Calculated properties

r2SCAN+SOC gives an aluminum dopant on a zinc site in hexagonal YRh2Zn3 in P6/mmm (1 out of 18) (remark: doubtful: it includes the strain energy of another functional's geometry) a substitutional energy of -0.74 eV.
PBEsol predicts that orthorhombic Ti2ZnGe3(010) surface in Amm2 (t_film = 7.3 Å) (remark: doubtful: the cells may differ in a second way, such as a distortion that only some of them made, so their differences needn't come from the stated change) has a density of states N(E) averaged over approximately EF ± 0.2 eV of 0.768 states/eV per atom.
r2SCAN gives trigonal TaAlN2(11-20) surface in P3m1 (t_film = 7.8 Å) a surface formation energy of 1.26 J m⁻².
PBEsol+DMFT predicts that a titanium dopant on a vanadium site (site 1 of 3) in monoclinic V3GaO8 in Cm (16.7% Ti-doped) has a long-time d-shell moment in the paramagnet (maximum over sites) of 0.915 μ_B and a largest instantaneous d-shell magnetic moment of 1.598 μ_B.
optPBE-vdW predicts that monoclinic CaMgAuAl(001) surface in C2/m (t_film = 15.1 Å) (remark: doubtful: it includes the strain energy of another functional's geometry) has a surface formation energy of 0.97 J m⁻².
r2SCAN+rVV10 gives hexagonal ScAgGa(11-20) surface in P63/mmc (t_film = 4.4 Å) an electron work function of 4.14 eV.
rVV10 predicts that the (110) surface of Ru2GeSn in P4/mmm (8.7 Å film) has a density of states N(E) averaged over approximately EF ± 0.2 eV of 0.633 states/eV per atom.
PBEsol gives CuZnCr4S8 in I-4m2 a lattice parameter a of 6.913 Å and a unit cell dimension c of 9.778 Å.
r2SCAN gives a neutral Ba vacancy (site 1 of 2) in LiBa3Ru2O9 in P-3m1 (30-atom cell) a mean outward NN displacement Δr around the defect of 0.007 Å and a largest displacement magnitude among host-lattice atoms of 0.483 Å.
CHGNet 0.3.0 (machine-learned potential) predicts that the (110) surface of VP in I41md (13.3 Å film) has a surface formation energy of 1.12 J m⁻².
r2SCAN predicts that orthorhombic TiCuB in Cmcm has a mean atomic volume of 10.8 Å³/atom.
BEEF-vdW predicts that tetragonal MgPt5Pd2(100) surface in I4/mmm (t_film = 3.9 Å) has an electron work function of 5.26 eV.
WC gives a niobium dopant on a molybdenum site in AlB2-type molybdenum diboride (25% Nb-doped) a density of states N(E) averaged over approximately EF ± 0.4 eV of 0.443 states/eV per atom.
PBEsol predicts that tetragonal La2Rh4GaSn3 in P-4m2 has a density of states N(E) averaged over approximately EF ± 0.4 eV of 0.696 states/eV per atom.
PBEsol predicts that a neutral titanium-on-aluminum antisite defect (site 1 of 3) in tetragonal Y2TiPt3Al4 in P-4m2 (30 atoms/cell) has a density of states N(E) averaged over approximately EF ± 0.4 eV of 0.713 states/eV per atom.
r2SCAN+D3(BJ) predicts that α-uranium trioxide(10-10) surface in P-3m1 (t_film = 19.5 Å) (remark: doubtful: it includes the strain energy of another functional's geometry) has a surface formation energy of 0.86 J m⁻².